1. bulk CaF2 (Fm-3m), etch reaction CaF2(s) + CH4(g) → CaF(CH3)(g) + HF(g): ωB97M-V//r2SCAN+rVV10 (remark: only r2SCAN+rVV10 has a lab check's verdict) energy of the overall reaction per atom removed 7.26 eV
2. crystalline GaF3 (R-3c), etch reaction GaF3(s) + HCOOH(g) → GaF2(HCOO)(g) + HF(g): HSE06-D3(BJ)//r2SCAN+rVV10 (remark: only r2SCAN+rVV10 has a lab check's verdict) energy of the overall reaction per atom removed 2.10 eV
3. bare α-Al2O3(0001), reaction Al* + 3 HCl(g) + 2 NH3(g) → Al vacancy holding 3 H + AlCl3(NH3)2(g) at a top Al atom (originally bonded to 3 O), 1.37 nm² cell: HSE06-D3(BJ)//r2SCAN+rVV10 (remark: not checked against measurements) energy of the overall reaction per atom removed -3.85 eV
4. amorphous HfF4, reaction Hf* + 4 F* + 2 Hacac(g) → Hf vacancy + HfF2(acac)2(g) + 2 HF(g) at a top Hf atom (originally bonded to 6 F), 1.39 nm² cell: r2SCAN+rVV10 (remark: this method missed its lab check on which materials etch; one site of one small amorphous model) energy of the overall reaction per atom removed 2.42 eV